{"formula": "Li2CuSn2", "case": "(001) thin film, about 10 Å thick, with Ag for the outermost Li", "xc": "HSE", "remark": "doubtful", "density of states within about 0.2 eV of the Fermi level [states/eV per atom]": 0.347}
{"formula": "CaC6", "sg": "R-3m", "case": "(10-10) facet, 6.2 Å film", "xc": "HSEsol", "remark": "doubtful", "density of states within about 0.2 eV of the Fermi level [states/eV per atom]": 0.171}
{"formula": "Fe2AlSi", "sg": "P4/mmm", "xc": "DFT-LDA", "density of states within about 0.2 eV of the Fermi level [states/eV per atom]": 0.867, "mean Fermi velocity [10⁵ m/s]": 2.859}
{"formula": "Eu2O2S", "sg": "P-3m1", "case": "(10-11) facet, 11.9 Å film", "xc": "r²SCAN", "density of states within about 0.2 eV of the Fermi level [states/eV per atom]": 0.635, "spin polarisation near the Fermi level [%]": 99.98, "largest spin moment on one atom [μB]": 6.167}
{"formula": "Ba6PtNi", "sg": "P-31c", "case": "(10-10) facet, 13.2 Å film", "xc": "r²SCAN", "density of states within about 0.2 eV of the Fermi level [states/eV per atom]": 0.830}
{"formula": "ordered CoGa0.2Al0.8", "sg": "P4/mmm", "xc": "r²SCAN", "density of states within about 0.2 eV of the Fermi level [states/eV per atom]": 0.442, "shear modulus (Hill average) [GPa]": 129.8, "Young's modulus (Hill average) [GPa]": 320.0, "elastic constant C11 [GPa]": 331.5, "elastic constant C12 [GPa]": 133.7, "elastic constant C13 [GPa]": 133.6}
{"formula": "TiSn2TaS8", "sg": "P2/m", "case": "atomically thin sheet, 3 layers", "xc": "HSEsol", "density of states within about 0.2 eV of the Fermi level [states/eV per atom]": 0.124}
{"formula": "Hf2NiGeSi", "case": "(010) thin film, about 8 Å thick (on the ordered crystal's own axes)", "xc": "GGA-PBEsol", "density of states within about 0.2 eV of the Fermi level [states/eV per atom]": 0.771}
{"formula": "Sn5Se5S", "sg": "C2/m", "case": "(010) surface, 8.7 Å film", "xc": "GGA-PBEsol", "density of states within about 0.2 eV of the Fermi level [states/eV per atom]": 0.446}
{"formula": "Hf3NbN4", "sg": "R-3m", "xc": "HSE", "density of states within about 0.2 eV of the Fermi level [states/eV per atom]": 0.294}
{"formula": "TaV2W3", "sg": "P4/mmm", "xc": "r2SCAN+SOC", "density of states within about 0.2 eV of the Fermi level [states/eV per atom]": 0.801}
{"formula": "CeHg3", "sg": "P63/mmc", "xc": "HSE", "density of states within about 0.2 eV of the Fermi level [states/eV per atom]": 0.498, "spin polarisation near the Fermi level [%]": -8.81, "largest spin moment on one atom [μB]": 1.014}
{"formula": "Pd5Ni2", "sg": "I4/mmm", "case": "(100) facet, 6.7 Å film", "xc": "GGA-PBEsol", "density of states within about 0.2 eV of the Fermi level [states/eV per atom]": 1.815, "spin polarisation near the Fermi level [%]": -39.05, "largest spin moment on one atom [μB]": 0.924}
{"formula": "YCu4", "sg": "I4/mmm", "xc": "r2SCAN-L", "density of states within about 0.2 eV of the Fermi level [states/eV per atom]": 0.440}
{"formula": "Hf2TiSi2", "sg": "P4/mbm", "xc": "HSEsol", "density of states within about 0.2 eV of the Fermi level [states/eV per atom]": 0.530}
{"formula": "TiW2", "sg": "I4/mmm", "case": "(001) facet, 19.0 Å film", "xc": "HSE", "density of states within about 0.2 eV of the Fermi level [states/eV per atom]": 0.786}
{"formula": "ferberite (FeWO4)", "sg": "P2/c", "case": "(001) surface, 4.9 Å film", "xc": "GGA-PBEsol", "density of states within about 0.2 eV of the Fermi level [states/eV per atom]": 0.502, "spin polarisation near the Fermi level [%]": -100, "largest spin moment on one atom [μB]": 3.245}
{"formula": "BaAu5", "sg": "P6/mmm", "case": "(10-10) facet, 16.0 Å film", "xc": "HSE", "density of states within about 0.2 eV of the Fermi level [states/eV per atom]": 0.293}
{"formula": "ordered ScSe0.8S0.2", "sg": "I4/m", "case": "(110) facet, 12.0 Å film", "xc": "r²SCAN", "density of states within about 0.2 eV of the Fermi level [states/eV per atom]": 0.485}
{"formula": "FrRbO4", "sg": "C2/m", "case": "(010) surface, 4.3 Å film", "xc": "MS0", "density of states within about 0.2 eV of the Fermi level [states/eV per atom]": 1.965}
{"formula": "La2NiAl4Ge2", "sg": "I4/mmm", "case": "(101) facet, 12.4 Å film", "xc": "r²SCAN", "density of states within about 0.2 eV of the Fermi level [states/eV per atom]": 0.364}
{"formula": "RhCo4", "sg": "I4/mmm", "xc": "r²SCAN", "density of states within about 0.2 eV of the Fermi level [states/eV per atom]": 0.788, "spin polarisation near the Fermi level [%]": -62.84, "largest spin moment on one atom [μB]": 2.050}
{"formula": "MnPdGa2", "sg": "P4/mmm", "case": "(110) surface, 3.9 Å film", "xc": "GGA-PBEsol", "density of states within about 0.2 eV of the Fermi level [states/eV per atom]": 0.651, "spin polarisation near the Fermi level [%]": -37.57, "largest spin moment on one atom [μB]": 3.319}
{"formula": "Pt2Ni5", "sg": "C2/m", "case": "(001) surface, 11.3 Å film", "xc": "r²SCAN", "density of states within about 0.2 eV of the Fermi level [states/eV per atom]": 1.059, "spin polarisation near the Fermi level [%]": -70.93, "largest spin moment on one atom [μB]": 1.034}
{"formula": "CaAu4Ag2", "sg": "I4/mmm", "xc": "r²SCAN", "density of states within about 0.2 eV of the Fermi level [states/eV per atom]": 0.305}
{"formula": "Al8Si", "sg": "I4/mmm", "case": "(101) facet, 7.2 Å film", "xc": "r2SCAN+rVV10", "remark": "doubtful", "density of states within about 0.2 eV of the Fermi level [states/eV per atom]": 0.464}
{"formula": "Ca2ZnGa6", "sg": "C2/m", "xc": "r²SCAN", "density of states within about 0.2 eV of the Fermi level [states/eV per atom]": 0.304}
{"formula": "Sc3Rh2", "case": "(0001) thin film, about 11 Å thick, with Hf for the outermost Sc", "xc": "GGA-PBEsol", "density of states within about 0.2 eV of the Fermi level [states/eV per atom]": 0.793}
{"formula": "Au5Zn2Ga2", "case": "(001) thin film, about 10 Å thick (on the ordered crystal's own axes)", "xc": "r²SCAN", "remark": "doubtful", "density of states within about 0.2 eV of the Fermi level [states/eV per atom]": 0.251}
{"formula": "SrCa2In2Ge", "sg": "Cmcm", "case": "(010) surface, 11.7 Å film", "xc": "r²SCAN", "density of states within about 0.2 eV of the Fermi level [states/eV per atom]": 0.385}
{"formula": "Zr3TaC2N2", "sg": "R-3m", "xc": "SG4", "density of states within about 0.2 eV of the Fermi level [states/eV per atom]": 0.299}
{"formula": "TaV2N", "sg": "C2/m", "xc": "HLE17", "density of states within about 0.2 eV of the Fermi level [states/eV per atom]": 0.680, "mean Fermi velocity [10⁵ m/s]": 2.877}